DFT-r2SCAN gives a (10-10) slab of CoMoAs2 in P6_3/mmc (t_film = 8.9 Å) a mean NN distance of 2.369 Å, a slab thickness between the outermost nuclei of 8.048 Å and a shortest nearest-neighbor distance of 2.275 Å.

DFT-r2SCAN predicts that a neutral native La interstitial (La(i)) in La4Ge3 in I-43d (supercell of 28 atoms) (remark: doubtful) has a density of states within about 0.4 eV of the Fermi energy of 0.548 states/eV per atom.

DFT-r2SCAN predicts that a Cd-on-Cu substitution (Cd(Cu)) in CsK4CuO2Se in P4/mmm (1 out of 4) has a net μ_spin per cell of 1 μB and a largest on-site spin moment of 0.094 μB.

HISS gives a (100) slab of Fr4OCl2 in I4/mmm (t_film = 11.6 Å) a theoretical band gap of 2.0 eV.

DFT-PBEsol predicts that a neutral Y vacancy (V(Y)) (site 1 of 2) in Y8Si5As in I-4 (28-atom cell, chemical potentials of the pure elements) has an E_form of 3.1 eV.

DFT-PBEsol gives a neutral Sc-on-Y antisite defect (Sc(Y)) (site 1 of 2) in La12Y3Sc in P4/mmm (supercell of 32 atoms) a density of states within about 0.4 eV of the Fermi energy of 1.465 states/eV per atom.

r2SCAN+D3(BJ)+SOC predicts that a (101) slab of NaPoSe2 in I4_1/amd (t_film = 16.0 Å) has a work function Φ of 4.2 eV.

DFT-r2SCAN gives Ta substituting for V in VW2GeSi5 in I4mm (1 in 4) a density of states within about 0.4 eV of the Fermi energy of 0.229 states/eV per atom.